DFT results

* transition state in the aqueous oxidation of the Si-Ge bond of SiH2(GeH3)-GeH3 (a cluster model of SiGe) by H2O2 with H3O⁺, 3 further explicit waters, etchant at 1 mol/L, its parts already together, one-step oxidation; at this point: Si-O forms, Ge-O forms, Si-Ge breaks, O-O breaks and 2 H transfers: B3LYP-D4/C-PCM r(Si–Ge_leaving) 2.462 angstrom, imaginary frequency magnitude 422 cm-1, silicon–oxygen separation along the forming bond 1.902 angstrom, angle between the incoming and leaving groups at the reaction center 76 deg
* intermediate in the aqueous oxidation of the Si-Ge bond of SiH2(GeH3)-GeH3 (a cluster model of SiGe) by ClO⁻, 3 further explicit waters, etchant at 1 mol/L, multistep oxidation; at this point: adduct: B3LYP-D4/C-PCM r(Si–Ge_leaving) 2.518 angstrom, interatomic distance between Si and O in the new bond 1.932 angstrom, angle between the newly bound group and the leaving group at the reaction center 176 deg
* second intermediate in the aqueous cleavage of the Si-Ge bond of SiH3-GeH3 (a cluster model of SiGe) by F⁻, 3 further explicit waters, etchant at 1 mol/L, associative path; at this point: with the bond broken and a new group on the center: B3LYP-D4/C-PCM r(Si–Ge_leaving) 3.563 angstrom, interatomic distance between Si and F in the new bond 1.667 angstrom, angle between the newly bound group and the leaving group at the reaction center 163 deg
* intermediate in the aqueous oxidation of the Si-Ge bond of Si(OSiH3)3-GeH3 (a cluster model of SiGe under its native oxide) by HO2⁻, 3 further explicit waters, etchant at 1 mol/L, multistep oxidation; at this point: adduct: B3LYP-D4/C-PCM r(Si–Ge_leaving) 2.421 angstrom
* second transition state for Si–Ge bond cleavage in SiHF2-GeH3 (SiGe cluster model) by HF in aqueous solution, 3 further explicit waters, etchant at 1 mol/L, associative path; at this point: Si-Ge breaks: B3LYP-D4/C-PCM r(Si–Ge_leaving) 3.031 angstrom, imaginary frequency magnitude 111 cm-1
* the intermediate in the aqueous oxidation of the Si-Ge bond of SiH(GeH3)2-GeH3 (a cluster model of SiGe) by HO2⁻, 3 further explicit waters, etchant at 1 mol/L, multistep oxidation; at this point: adduct: B3LYP-D4/C-PCM r(Si–Ge_leaving) 2.408 angstrom, interatomic distance between Si and O in the new bond 1.859 angstrom, angle between the newly bound group and the leaving group at the reaction center 87 deg
* first activated complex in the rupture of the Si–Ge linkage of SiH2(GeH3)-GeH3 (cluster representing SiGe) by H2O with the participation of NH3 in the aqueous phase, 3 further explicit waters, etchant at 1 mol/L, direct path with no adduct; at this point: Si-O forms, Si-Ge breaks and H transfer: B3LYP-D4/C-PCM r(Si–Ge_leaving) 2.559 angstrom, imaginary frequency magnitude 779 cm-1, silicon–oxygen separation along the forming bond 1.946 angstrom, angle between the incoming and leaving groups at the reaction center 178 deg
* first transition state in the aqueous oxidation of the Si-Ge bond of Si(GeH3)F2-GeH3 (a cluster model of SiGe) by H2O2, 3 further explicit waters, etchant at 1 mol/L, multistep oxidation; at this point: Si-O forms and H transfer: B3LYP-D4/C-PCM r(Si–Ge_leaving) 2.399 angstrom, imaginary frequency magnitude 428 cm-1, silicon–oxygen separation along the forming bond 1.917 angstrom, angle between the incoming and leaving groups at the reaction center 90 deg
* first TS in the Si-Ge bond-breaking reaction of OH⁻(aq) with the SiGe model cluster SiH2(OH)-Ge(GeH3)3, 3 further explicit waters, etchant at 1 mol/L, associative path; at this point: Si-O forms: B3LYP-D4/C-PCM r(Si–Ge_leaving) 2.389 angstrom, imaginary frequency magnitude 94 cm-1, silicon–oxygen separation along the forming bond 2.678 angstrom, angle between the incoming and leaving groups at the reaction center 84 deg
* second intermediate in the aqueous cleavage of the Si-Ge bond of SiH(OH)2-GeH3 (a cluster model of SiGe) by F⁻, 3 further explicit waters, etchant at 1 mol/L, associative path; at this point: with the bond broken and a new group on the center: B3LYP-D4/C-PCM r(Si–Ge_leaving) 4.261 angstrom, interatomic distance between Si and F in the new bond 1.624 angstrom, angle between the newly bound group and the leaving group at the reaction center 138 deg
* first intermediate in the aqueous cleavage of the Si-Ge bond of Si(GeH3)(OH)2-GeH3 (a cluster model of SiGe) by water, 3 further explicit waters, in pure water, associative path; at this point: adduct: B3LYP-D4/C-PCM r(Si–Ge_leaving) 2.619 angstrom
* first intermediate in the aqueous cleavage of the Si-Ge bond of Si(OSiH3)(GeH3)2-GeH3 (a cluster model of SiGe under its native oxide) by OH⁻, 3 further explicit waters, etchant at 1 mol/L, associative path; at this point: adduct: B3LYP-D4/C-PCM r(Si–Ge_leaving) 2.407 angstrom
* second intermediate in the aqueous cleavage of the Si-Ge bond of Si(OSiH3)3-GeH3 (a cluster model of SiGe under its native oxide) by water, 3 further explicit waters, in pure water, associative path; at this point: with the bond broken and a new group on the center: B3LYP-D4/C-PCM r(Si–Ge_leaving) 4.389 angstrom
* second intermediate of Si-Ge bond breaking in the aqueous etching of SiGe by HF (modeled with the Si(GeH3)2(OH)-GeH3 cluster), 3 further explicit waters, etchant at 1 mol/L, associative path; at this point: with the bond broken and a new group on the center: B3LYP-D4/C-PCM r(Si–Ge_leaving) 4.288 angstrom, interatomic distance between Si and F in the new bond 1.641 angstrom, angle between the newly bound group and the leaving group at the reaction center 110 deg
* third transition state in the aqueous cleavage of the Si-Ge bond of Si(GeH3)(OH)2-GeH3 (a cluster model of SiGe) by HO2⁻ (keeping its O-O bond), 3 further explicit waters, etchant at 1 mol/L, associative path; at this point: H transfer: B3LYP-D4/C-PCM r(Si–Ge_leaving) 4.086 angstrom, imaginary frequency magnitude 1391 cm-1
* second reaction intermediate of Si-Ge bond breaking in the wet etching of SiGe by aqueous HF2⁻ (cluster model SiH3-GeH3), 3 further explicit waters, etchant at 1 mol/L, associative path; at this point: with the bond broken and a new group on the center: B3LYP-D4/C-PCM r(Si–Ge_leaving) 4.170 angstrom, interatomic distance between Si and F in the new bond 1.653 angstrom, angle between the newly bound group and the leaving group at the reaction center 81 deg
* intermediate in the aqueous cleavage of the Si-Ge bond of Si(OSiH3)(GeH3)2-GeH3 (a cluster model of SiGe under its native oxide) by HF, 3 further explicit waters, etchant at 1 mol/L, associative path; at this point: adduct: B3LYP-D4/C-PCM r(Si–Ge_leaving) 2.397 angstrom, interatomic distance between Si and F in the new bond 1.815 angstrom, angle between the newly bound group and the leaving group at the reaction center 87 deg
* second transition state in the aqueous oxidation of the Si-Ge bond of SiH3-GeH3 (a cluster model of SiGe) by HO2⁻, 3 further explicit waters, etchant at 1 mol/L, multistep oxidation; at this point: Ge-O forms, Si-Ge breaks and O-O breaks: B3LYP-D4/C-PCM r(Si–Ge_leaving) 2.579 angstrom, imaginary frequency magnitude 388 cm-1
* second intermediate in the aqueous oxidation of the Si-Ge bond of SiH2(OH)-GeH3 (a cluster model of SiGe) by peracetic acid, 3 further explicit waters, etchant at 1 mol/L, multistep oxidation; at this point: adduct: B3LYP-D4/C-PCM r(Si–Ge_leaving) 2.393 angstrom
* aqueous SiH-Ge at a corner of a ten-atom cage cut from silicon and capped with H, as on a (111) face, with Si elsewhere, dash indicates the target bond, before onset of attack: B3LYP-D4/C-PCM r(Si–Ge_leaving) 2.396 angstrom
* the first intermediate in the aqueous cleavage of the Si-Ge bond of SiH2(OH)-Ge(SiH3)3 (a cluster model of SiGe) by water, 3 further explicit waters, in pure water, associative path; at this point: adduct: B3LYP-D4/C-PCM r(Si–Ge_leaving) 2.484 angstrom
* first intermediate (INT1) of the SiH(GeH3)F-GeH3 + OH⁻ reaction in water (Si–Ge bond cleavage, cluster model of SiGe), 3 further explicit waters, etchant at 1 mol/L, associative path; at this point: adduct: B3LYP-D4/C-PCM r(Si–Ge_leaving) 2.525 angstrom, interatomic distance between Si and O in the new bond 1.710 angstrom, angle between the newly bound group and the leaving group at the reaction center 88 deg
* intermediate in the aqueous oxidation of the Si-Ge bond of SiH(GeH3)(SiH3)-GeH3 (a cluster model of SiGe) by H2O2, 3 further explicit waters, etchant at 1 mol/L, multistep oxidation; at this point: adduct: B3LYP-D4/C-PCM r(Si–Ge_leaving) 2.407 angstrom, interatomic distance between Si and O in the new bond 1.950 angstrom, angle between the newly bound group and the leaving group at the reaction center 86 deg
* the first intermediate in the aqueous oxidation of the Si-Ge bond of Si(GeH3)(OH)2-GeH3 (a cluster model of SiGe) by H2O2 with F⁻, 3 further explicit waters, etchant at 1 mol/L, its parts already together, multistep oxidation; at this point: adduct: B3LYP-D4/C-PCM r(Si–Ge_leaving) 2.403 angstrom, interatomic distance between Si and F in the new bond 1.860 angstrom, angle between the newly bound group and the leaving group at the reaction center 85 deg